Computed values

We ran one-shot HSE06 on r2SCAN+rVV10 orbitals and geometries on a free-standing (010) slab of monoclinic (P21/c) Hf<sub>0.5</sub>Zr<sub>0.5</sub>O<sub>2</sub> with 5 cation layers (alternating Hf and Zr planes, bare surfaces) (remark: this method missed its lab check; it may have no barrier to the lower form; only metastable; the k-mesh can miss a band edge) and found that its ionization energy from the bulk VBM at the surface with the higher vacuum level is 8.89 eV and its ionization energy (IE) from the bulk VBM to the lower of the two faces' vacuum levels is 8.71 eV.
We ran HSE06 on r2SCAN+rVV10 geometries on a polar o-phase (Pca21) HfO<sub>2</sub> (011) film with 8 layers of metal ions and vacuum on both sides (polar axis ∥ c, biaxial strain ε = +1.5%, 1 × (OH⁻ on the +P face, H⁺ on the −P face) added per 38 Å² surface cell) (remark: this method missed its lab check; sensitive to the arrangement of H; the k-mesh can miss a band edge) and found that its ionisation energy I from bulk E<sub>v</sub> at the surface with positive bound charge is 8.38 eV and its bulk-referenced ionization potential of the negatively polarized surface is 6.63 eV.
When a free-standing (-101) slab of monoclinic (P21/c) ZrO<sub>2</sub> with 7 cation layers (clean surface) is calculated with HSE06 on r2SCAN+rVV10 geometries (remark: this method missed its lab check; the k-mesh can miss a band edge), the ionization energy from the bulk VBM averaged over both surfaces is 7.34 eV.